First-principles data

When a Ga atom (with a share of the trapped electrons; neighbours O at 1.88, 1.88 and 1.89 Å; nearest metal In at 2.61 Å; 3.06 Å from the defect) at interstitial H (charge -1; as a hydroxyl; nearest metals Ga at 2.3 Å, In at 2.5 Å, In at 2.5 Å, In at 2.8 Å and Ga at 3.1 Å) in amorphous InGaO_x (In/Ga = 1/2) is calculated with r2SCAN (remark: a learned potential made the glass; metals trap two of the electrons, and in HSE06 such forms are almost never as stable as charge +1; includes a lasting rearrangement of the glass), the change in s-orbital occupation in the atomic sphere relative to the same atom in the defect-free structure is 0.05. We ran r2SCAN+rVV10 on one Nb adatom on free-standing monolayer 1T-PtSe2 with one Pt vacancy (remark: this method missed its lab check; may not be converged) and found that its transition-state energy for penetration relative to the free atom is -4.11 eV and its saddle-point energy for Nb permeation through the sheet, relative to bulk Nb is 2.66 eV.